orthorhombic Pt2YSi (space group Cmcm, No. 63)
functional: DFT-r2SCAN
bulk modulus: 166 GPa

CaFe2SiN4 (space group Pmn21)
functional: DFT-r2SCAN
computed band gap: 1.54 eV

rhombohedral ScCePSe (space group R3m, No. 160)
functional: DFT-PBE
formation energy: -1.66 eV/atom

Cs3Al2Cr4F21 (space group Cmcm)
functional: r2SCAN+rVV10
formation energy: -3.35 eV/atom

NaCl-type indium(III) arsenide
functional: DFT-PBE
formation energy: -0.04 eV/atom
observed: InAs (F-43m): formation enthalpy = -58.6 kJ/mol (298 K)

TmCuS2 (space group Pnma)
functional: DFT-r2SCAN
formation energy: -1.61 eV/atom

monoclinic Li4SeO5 (space group C2/c, No. 15)
functional: DFT-r2SCAN
volume: 9.6 Å³/atom

tetragonal Pt4Mn3 (space group I4/mmm, No. 139)
functional: DFT-PBE
formation energy: -0.42 eV/atom